Simulation summary

Cu (111), bare, reaction RuO4 → RuO4* (between the inhibitors) at a full inhibitor layer of butyltrihydroxysilane (bound by Si(nBu)(OH)3 → SiC4H11O3* + ½ H2; 5.4 per nm²), less one molecule per cell,, 1.48 nm² cell, gas at 10 Pa | transition-state theory on rev-vdW-DF2//r2SCAN+rVV10 (remark: not checked against measurements; from a constrained structure, not a true saddle; the inhibitors move aside, over an unknown barrier; the reference layer relaxed to a lower form; the top may be a constrained point on the way into the layer; with estimated vibrations) | Arrhenius activation energy referenced to the adsorbed state at 250 °C: 0.85 eV | log10 of the forward rate constant from the adsorbed state (s⁻¹) at 250 °C: 3.7 | log10 kr (reverse reaction, kr in s⁻¹) at 250 °C: 1.7 | log10 of the reactive sticking coefficient at 250 °C: -6.8
amorphous HfO2 with 6.7 OH per nm², tetrakis(dimethylamido)hafnium adsorbed on a full inhibitor layer of benzotriazole (bound by benzotriazole + OH* → C6H4N3* + H2O; 4.2 per nm²), 1.19 nm² cell, gas at 10 Pa | transition-state theory on r2SCAN+rVV10 (remark: not checked against measurements; one patch of a glass that a learned potential made; with estimated vibrations) | lg θeq for molecular adsorption at 250 °C, with no reactions considered: -7.9
amorphous SiO2 with 4.1 OH/nm², reaction [C6H5O3P]H* + MoO2Cl2 → [C6H5O3P]MoO2Cl* + HCl at a full inhibitor layer of phenylphosphonic acid (bound by PhPO3H2 + OH* → PC6H6O3* + H2O; 3.4 per nm²), less one molecule per cell,, 1.45 nm² cell | r2SCAN+rVV10 (remark: one patch of a glass that a learned potential made; the slab has a lower form) | Bader partial charge on the reacting O atom in the transition-state structure: -1.45 e | Bader partial charge on the reacting H atom in the transition-state structure: 0.58 e | Bader partial charge on the reacting Mo atom in the transition-state structure: 2.61 e | Bader partial charge on the reacting Cl atom in the transition-state structure: -0.66 e
TiN(111) with 1 ML of O in the next N positions and H on 1/3 of the O, holding the O-MoO2Br* left by O-H* + MoO2Br2 → O-MoO2Br* + HBr, reaction MoO2Br* + H2 → MoHO2* + HBr, 0.93 nm² cell | optB88-vdW//r2SCAN+rVV10 (remark: not checked against measurements; a lower path may exist; a structure isn't fully relaxed) | apparent activation energy relative to the separated reactants: 1.68 eV
W (110), bare, reaction [C4H9S]* + HfCpCl3 → Cl* + [C4H9S]Hf(C5H5)Cl2 (HfCpCl3 = trichloro(cyclopentadienyl)hafnium) at a full inhibitor layer of butanethiol (bound by BuSH → C4H9S* + ½ H2; 6.1 per nm²), less one molecule per cell,, 1.48 nm² cell, gas at 10 Pa | transition-state theory on optB88-vdW//r2SCAN+rVV10 (remark: not checked against measurements; from a constrained structure, not a true saddle; the reference layer relaxed to a lower form; the separated products may be too high; with estimated vibrations) | log10 of net reaction events per site per second at 150 °C, disregarding competing reactions: -18.1 | log10 of net reaction events per site per second at 250 °C, disregarding competing reactions: -15.0 | log10 of net reaction events per site per second at 350 °C, disregarding competing reactions: -12.8
Ru (0001), bare, bis(cyclopentadienyl)dimethylhafnium adsorbed on a full inhibitor layer of butanethiol (bound by BuSH → C4H9S* + ½ H2; 5.7 per nm²), less one molecule per cell,, 1.57 nm² cell | optB88-vdW//r2SCAN+rVV10 (remark: not checked against measurements) | non-dissociative adsorption energy (negative if bound): -0.89 eV